Compound & System & Functional & Remark & Result \\
\hline
CH3C(C)(CH2)NH2 adsorbed on Mo/N-terminated β-Mo2N(001) & - & r2SCAN+rVV10//rev-vdW-DF2 & the same calculation in rev-vdW-DF2 missed its lab check & formation energy relative to CH$_{4}$(g), NH$_{3}$(g) and H$_{2}$(g) 2.51 eV \\
an interstitial O2 molecule in amorphous In-Ga-Zn oxide (In:Ga:Zn = 3:2:1) & at a site beside a void where it rests at charge 0 as a triplet O2 molecule, with O bonded to no metal, and O bonded to In at 2.58 Å, Fermi level at the conduction band minimum, against O2 gas & HSE06 (relaxed in HSE06) & a learned potential made the glass; not checked against measurements, and a related check on crystals missed; without dispersion; one site in one model & defect formation energy E^f[X^q] for q = 0 1.17 eV; defect formation energy E^f[X^q] for q = -1 0.46 eV; defect formation energy E^f[X^q] for q = -2 0.15 eV \\
substitutional fluorine impurity (F_O) in amorphous InGaZnO$_{4}$ prepared by melt quenching at 270 K/ps & replacing O that had bonds to Ga (1.84 Å), Zn (1.98 and 2.15 Å) and In (2.20 Å), n-type limit (E$_{F}$ at CBM), ½F$_{2}$ and ½O$_{2}$ reservoirs & HISS & a learned potential made the glass; not checked against measurements; one site in one model & defect formation energy E^f[X^q] for q = +1 0.10 eV; defect formation energy E^f[X^q] for q = -1 0.35 eV \\
CH$_{3}$C(O)$_{2}$CHC(CH$_{3}$)O adsorbed on the Ru(10-11) surface & - & r2SCAN+rVV10//rev-vdW-DF2 & the same calculation in rev-vdW-DF2 missed its lab check & formation energy relative to CH$_{4}$(g), H$_{2}$O(g) and H$_{2}$(g) 3.57 eV \\
CH$_{3}$CHCH on Si-terminated h-MoSi$_{2}$(10-11) & - & rev-vdW-DF2 & this method missed its lab check & formation energy with CH$_{4}$(g) and H$_{2}$(g) as reference states 1.97 eV \\
vacant O site near the amorphous HfO$_{2}$/monolayer MoS$_{2}$ interface & a-HfO$_{2}$, distance to interface 1: 5.2 Å, site coordination: 4 Hf, E$_{F}$ = E$_{VBM}$(ML MoS$_{2}$), reference: O$_{2}$ molecule & r2SCAN+rVV10 & one site in one model; not checked against measurements & E^f (q = +1) 4.15 eV; E^f (q = 0) 6.39 eV \\
Pt(CH$_{3}$C(O)CHC(CH$_{2}$)O)(ads) on Pt(111) & - & optB88-vdW//rev-vdW-DF2 & the same calculation in rev-vdW-DF2 missed its lab check & formation energy (reference phases: Pt(s), CH$_{4}$(g), H$_{2}$O(g), H$_{2}$(g)) 5.42 eV \\
NiHCl adsorbed on the Ni(111) surface & - & RPBE//rev-vdW-DF2 & the same calculation in rev-vdW-DF2 missed its lab check & formation energy referenced to solid nickel and HCl gas -0.44 eV \\
N_O in amorphous In-Zn oxide (In:Zn = 2:1) & E$_{F}$ at CBM, vs. ½N$_{2}$ and ½O$_{2}$, original O-site coordination: 1 Zn (1.90 Å) + 2 In (2.05, 2.08 Å) & HSE06 & a learned potential made the glass; not checked against measurements, and a related check on crystals missed; one site in one model; includes a lasting rearrangement of the glass & defect formation energy E^f[X^q] for q = -1 3.87 eV \\
interstitial hydrogen near the interface between amorphous Al$_{2}$O$_{3}$ and the underlying amorphous InGa$_{3}$Zn$_{2}$O$_{8}$ & site in a-InGa$_{3}$Zn$_{2}$O$_{8}$ at 3.0 Å from interface no. 2, bound to 1 O in the +1 state and to 1 Ga plus 1 In in the -1 state, Fermi energy at the a-InGa$_{3}$Zn$_{2}$O$_{8}$ valence band edge, vs. H$_{2}$ molecules & r2SCAN & one site in one model; not checked against measurements & E^f (q = 0) 3.24 eV \\
O interstitial in 1:4:1 (In:Ga:Zn) amorphous In-Ga-Zn oxide & at a site where it rests at charge 0 as a peroxide ion, with O bonded to Ga at 1.90 Å, Zn at 2.00 Å, and O bonded to Ga at 2.00 Å, Ga at 2.18 Å, Fermi level at the conduction band minimum, against ½O2 & DD-PBE0 & a learned potential made the glass; not checked against measurements, and a related check on crystals missed; one site in one model & defect formation energy E^f[X^q] for q = 0 1.40 eV; defect formation energy E^f[X^q] for q = -2 -3.13 eV \\
N_O defect in a-In-Ga-Zn-O with a cation ratio of In:Ga:Zn = 5:1:6 & O site whose first shell was Zn at 1.91, 1.93, 1.94 and 1.98 Å, electron chemical potential at the CBM, atomic chemical potentials set by ½N$_{2}$ and ½O$_{2}$ & HSE06 & a learned potential made the glass; not checked against measurements, and a related check on crystals missed; a single hole may be bound too weakly; one site in one model & defect formation energy E^f[X^q] for q = 0 5.05 eV \\
interstitial hydrogen near the interface between amorphous Al$_{2}$O$_{3}$ and the underlying amorphous In$_{3}$GaZn$_{2}$O$_{8}$ & site in a-In$_{3}$GaZn$_{2}$O$_{8}$ at 2.8 Å from interface no. 1, bound to 1 O in the +1 state and to 1 In plus 1 Zn in the -1 state, Fermi energy at the a-In$_{3}$GaZn$_{2}$O$_{8}$ valence band edge, vs. H$_{2}$ molecules & r2SCAN & one site in one model; its depth differs with its charge; not checked against measurements & E^f (q = +1) -1.83 eV \\
RhCl(PF3) on Al/Rh-terminated RhAl(110) & - & r2SCAN+rVV10//rev-vdW-DF2 & the same calculation in rev-vdW-DF2 missed its lab check; some starts fell apart, so it may be short-lived & energy of formation from Rh(s), HCl(g), HF(g), PH$_{3}$(g) and H$_{2}$(g) -4.03 eV \\
SiH$_{2}$ adsorbed on Si-terminated TiSi$_{2}$(111) (Strukturbericht C54) & - & r2SCAN+rVV10//rev-vdW-DF2 & the same calculation in rev-vdW-DF2 missed its lab check & formation energy with SiH$_{4}$(g) and H$_{2}$(g) as reference states -0.33 eV \\
MoCp adsorbed on Mo(110) precovered with 10.7 O per nm² & lateral cell area: 1.12 nm² & optB88-vdW//rev-vdW-DF2 & the same calculation in rev-vdW-DF2 missed its lab check on clean surfaces; the layer has a lower arrangement that the search missed & formation energy relative to Mo(s), CH$_{4}$(g) and H$_{2}$(g) 4.74 eV \\
BC adsorbed on the Ir(111) surface & - & RPBE//rev-vdW-DF2 & the same calculation in rev-vdW-DF2 missed its lab check & formation energy relative to BH$_{3}$(g), CH$_{4}$(g) and H$_{2}$(g) 0.86 eV \\
fluorine substituting for oxygen in amorphous Ga$_{2}$O$_{3}$ & on a threefold O site with Ga neighbors at 1.86, 1.89 and 1.96 Å in the pristine host, Fermi energy at the conduction band edge, with respect to ½F$_{2}$ and ½O$_{2}$ & HSE06 & a learned potential made the glass; not checked against measurements; one site in one model; includes a lasting rearrangement of the glass & defect formation energy E^f[X^q] for q = -1 0.52 eV \\
N_O defect in a-In-Ga-Zn-O with a cation ratio of In:Ga:Zn = 3:1:1 & fourfold-coordinated O site, originally 1.86 Å from Ga, 2.06 Å from Zn, 2.34 and 2.48 Å from two In, Fermi level at the bottom of the conduction band, ½N$_{2}$ and ½O$_{2}$ as references & HSE06 (relaxed in HSE06) & a learned potential made the glass; not checked against measurements, and a related check on crystals missed; one site in one model & defect formation energy E^f[X^q] for q = +1 4.71 eV; defect formation energy E^f[X^q] for q = 0 4.64 eV; defect formation energy E^f[X^q] for q = -1 4.05 eV \\
CH$_{2}$NH$_{2}$ adsorbed on the Cu(111) surface & - & rev-vdW-DF2 & this method missed its lab check & formation energy relative to CH$_{4}$(g), NH$_{3}$(g) and H$_{2}$(g) 1.34 eV \\
Ta(N(CH3)2)3(NH2) adsorbed on N-terminated ε-TaN(10-11) & - & r2SCAN+rVV10//rev-vdW-DF2 & the same calculation in rev-vdW-DF2 missed its lab check & formation energy (reference phases: Ta(s), CH$_{4}$(g), NH$_{3}$(g), H$_{2}$(g)) 0.47 eV \\
Cl interstitial in 2:1:2 (In:Ga:Zn) amorphous In-Ga-Zn oxide & at a site where it rests at charge -1 as a chloride ion, with Cl bonded to Zn at 2.53 Å, In at 2.57 Å, Zn at 2.66 Å, Fermi level at the conduction band minimum, against ½Cl2 & HSE06 & a learned potential made the glass; not checked against measurements; one site in one model & defect formation energy E^f[X^q] for q = -1 -0.38 eV \\
F on O's site in amorphous In-Zn oxide (In:Zn = 1:1) & at an O site originally bonded to Zn at 1.95 Å, In at 2.05 Å, In at 2.11 Å, Fermi level at the conduction band minimum, against ½F2 and ½O2 & HSE06 & a learned potential made the glass; not checked against measurements; one site in one model; the ion has left its site, so it's more like an interstitial near a neutral vacancy & defect formation energy E^f[X^q] for q = -1 0.49 eV \\
CH2CN adsorbed on Co/Si-terminated CoSi2(110) & - & RPBE//rev-vdW-DF2 & the same calculation in rev-vdW-DF2 missed its lab check & formation energy relative to CH$_{4}$(g), NH$_{3}$(g) and H$_{2}$(g) 3.66 eV \\